* m-hafnium oxide, H_i-Ba_Hf, net spin 0 μB at charge +1 and 1 μB at charge 0: DFT-HSE06 (remark: one charge is never the lowest (negative U); the host also self-traps holes; from an extrapolated curve; such barriers missed their lab check, and real ones can be far lower) classical capture barrier from the configuration-coordinate curves (hole capture at charge 0) 0.18 eV, Marcus capture barrier (hole capture at charge 0) 0.25 eV